Simulation summary

CdRb₆Br₈F₃₂ (P422); r2SCAN+rVV10; density: 3.62 g/cm³; energy above competing phases: 23 meV/atom; cohesive energy: 2.66 eV/atom
C15 YIr2 (Fd-3m); r²SCAN; density: 14.67 g/cm³; energy above competing phases: -151 meV/atom; cohesive energy: 7.00 eV/atom; states at Fermi level: 0.52 per eV per atom
PtBiSe (P3m1); r2SCAN+rVV10; density: 11.62 g/cm³; energy above competing phases: 60 meV/atom; cohesive energy: 4.12 eV/atom; states at Fermi level: 0.48 per eV per atom
InMgLi (P6₃/mmc); GGA-PBEsol; density: 4.05 g/cm³; states at Fermi level: 0.33 per eV per atom
Ti₃LiN₄ (C2/m); r²SCAN; density: 4.61 g/cm³; energy above competing phases: -30 meV/atom
NbAuRb₂S₄ (P2₁/m); r2SCAN+rVV10; density: 4.22 g/cm³; energy above competing phases: 3 meV/atom; cohesive energy: 4.22 eV/atom
AlSb₂S₄Cl (C2/m); r2SCAN+rVV10; density: 4.09 g/cm³; energy above competing phases: 37 meV/atom; cohesive energy: 3.61 eV/atom
In₄Pt₃ (P4/mmm); r²SCAN; density: 12.69 g/cm³; energy above competing phases: 123 meV/atom; cohesive energy: 4.30 eV/atom; states at Fermi level: 0.36 per eV per atom